Computed values

Task: estimate the PBE0-D3(BJ)//ωB97X-D3(BJ) result for the Br⁻ + IrClBr⁺ ion-pair channel of gas-phase IrClBr2 under electron impact (remark: not checked against measurements; a ground state's spin is unsure).
Answer: thermochemical threshold energy at 0 K 8.48 eV

Q: What does DFT-HSE06 give for an H interstitial near the Al2O3/Al0.25Ga0.75N(0001) interface (1.4 Å into the amorphous Al2O3 from interface 1, the Ga face, (0001), of Al0.25Ga0.75N against Al2O3, bonded to 1 H at charge +1, bonded to 1 Al + 1 Ga at charge -1) (remark: one site in one model; the defect moves or rebonds away from this site)?
A: The net spin moment (charge state 0) is 1 μB, the length of the H atom's shortest bond, to H (charge state 0) is 0.745 Å, the intrinsic atomic orbital (IAO) charge of the H atom (charge state 0) is 0.03 e and the largest Hirshfeld spin of one atom, on Ga (charge state 0) is 0.45 μB.

Q: What does r²SCAN+rVV10 give for the reaction [C2H2N3]* + MoO2Cl2 → Cl* + [C2H2N3]MoO2Cl at a full inhibitor layer of 1,2,4-triazole (bound by triazole + NH2* → C2H2N3* + NH3; 3.4 per nm²), less one molecule per cell, on amorphous Si3N4 surface with 4.3 NH2 nm⁻² and 4.3 NH nm⁻² (1.16 nm² surface unit cell) (remark: one patch of a glass that a learned potential made; the slab has a lower form)?
A: The reacting Mo-N distance at the transition state is 2.38 Å, the reacting Cl-Si distance at the transition state is 2.33 Å, the reacting Mo-Cl distance at the transition state is 2.63 Å and the reacting N-Si distance at the transition state is 2.36 Å.

Q: What does ωB97M-V//ωB97X-D3(BJ) give for gaseous TiOI (name: iodooxotitanium) (remark: not checked against measurements; unsure, as CCSD(T) disagrees)?
A: The vertical ionization energy is 8.65 eV and the adiabatic ionization energy is 8.13 eV.

Q: What does DFT-r2SCAN give for an undercoordinated C atom with three Si neighbours near the interface of 4H-SiC/SiO2 on the polar faces of the 4H-SiC (0.8 Å into the 4H-SiC from interface 2, the C face, (000-1), of 4H-SiC against SiO2, total charge 0, reaction: C• + NH3 → C-NH2 + H) (remark: one path at one site in one model; only H's modes are counted; not checked against measurements)?
A: The zero-point correction to the forward barrier (with hydrogen) is -0.273 eV, the zero-point correction to the forward barrier (with deuterium) is -0.193 eV, the zero-point correction to the reverse barrier (with hydrogen) is 0.034 eV, the zero-point correction to the reverse barrier (with deuterium) is 0.024 eV, the zero-point correction to the reaction energy (with hydrogen) is -0.308 eV and the zero-point correction to the reaction energy (with deuterium) is -0.218 eV.

Q: What does optB88-vdW//rev-vdW-DF2 give for the reaction COH* → CO* + H* on Al-terminated Al3Ta(110) (remark: not checked against measurements)?
A: The reaction energy (each species adsorbed separately) is -0.56 eV.

Task: estimate the rev-vdW-DF2//r²SCAN+rVV10 result for the reaction HF(g) → HF(surface, split or whole) on rearranged form of bare β-Ga2O3(010), after adsorbing 5.1 HF per nm² (1.37 nm² cell) (remark: not checked against measurements; a rebuilt layer, which a real surface needn't reach).
Answer: mean reaction energy (from zero up to this coverage) -1.78 eV and mean reaction energy (from 2.9 per nm² up to this coverage) -1.58 eV

Task: estimate the DFT-r2SCAN result for an In atom (bonded to 6 O; to 5 O without the defect; 3.25 Å from the defect) at interstitial H (charge +1; as a hydroxyl; nearest metals Ga at 2.4 Å, Zn at 2.4 Å, Zn at 2.6 Å, Zn at 2.9 Å and Zn at 3.2 Å) in non-crystalline InGaZnO4 formed by cooling at 270 kelvin per picosecond (remark: not checked against measurements; a learned potential made the glass; without the cell's charged background, about 0.2 eV higher per unit of positive charge; with the core hole its sign may differ).
Answer: initial-state In 1s binding-energy shift (relative to its element's mean in the defect-free film) -0.38 eV and initial-state In 1s binding-energy shift (relative to the same atom without the defect) -0.14 eV